Ag2MgSiTeS3 (Cm, monoclinic)
functional: r2SCAN
magnetic moment: 0.0 μB per atom

MnPd7 (Fm-3m)
functional: r2SCAN
magnetic moment: 0.8 μB per atom

Ti2PTe2 (R-3m, rhombohedral)
functional: r²SCAN+rVV10
magnetic moment: 0.0 μB per atom

Hf8C4N3 (C2/m)
functional: r2SCAN
magnetic moment: 0.0 μB per atom

Cu2Al2Se3S (C2, monoclinic)
functional: r2SCAN
magnetic moment: 0.0 μB per atom

La3ScO6 (Ia-3, cubic)
functional: r2SCAN
magnetic moment: 0.0 μB per atom

NiAlTeO6 (Pc)
functional: r²SCAN+U
magnetic moment: 0.0 μB per atom

monoclinic double perovskite Sr2ScNbO6
functional: r²SCAN+rVV10
magnetic moment: 0.0 μB per atom

Cu2Al (P63/mmc, hexagonal)
functional: r2SCAN
magnetic moment: 0.0 μB per atom

ScHfN2 (P4/mmm, tetragonal)
functional: r2SCAN
magnetic moment: 0.0 μB per atom

LiLa2Ir4Ge3 (P-4m2, tetragonal)
functional: r2SCAN
magnetic moment: 0.0 μB per atom

Zr4PdGa (I422, tetragonal)
functional: r2SCAN
magnetic moment: 0.0 μB per atom

Sr2AuIn3 (Cm)
functional: r2SCAN
magnetic moment: 0.0 μB per atom

Ti2ZnN (Cmcm)
functional: r²SCAN+rVV10
magnetic moment: 0.0 μB per atom

Bi4TeS2 (R-3m, rhombohedral)
functional: r²SCAN+rVV10
magnetic moment: 0.0 μB per atom

SrYAgS3 (Cmcm, orthorhombic)
functional: r²SCAN+rVV10
magnetic moment: 0.0 μB per atom

HfRh3B (Pm-3m, cubic)
functional: r2SCAN
magnetic moment: 0.0 μB per atom

ErCuO2 (R-3m, rhombohedral)
functional: HSE06
remark: 4f moments left out
magnetic moment: 0.0 μB per atom

Sb2Te2S (R-3m, rhombohedral)
functional: rev-vdW-DF2
magnetic moment: 0.0 μB per atom

purple plague (AuAl2)
functional: r2SCAN
magnetic moment: 0.0 μB per atom

ordered Cd0.8Zn0.2Te (I-4, tetragonal)
functional: r2SCAN
magnetic moment: 0.0 μB per atom

Y3C2 (C2/m, monoclinic)
functional: r2SCAN
magnetic moment: 0.2 μB per atom

Ba3Lu2O7 (I4/mmm, tetragonal)
functional: r2SCAN
remark: the magnetic order is undecided
magnetic moment: 0.2 μB per atom

LaNi2AsN (Cmcm, orthorhombic)
functional: r2SCAN
magnetic moment: 0.0 μB per atom